Simulation summary

1. NaZr2BiTe2 (R-3m): DFT-PBEsol average DOS within approximately ±0.2 eV of the Fermi level 0.405 states/eV per atom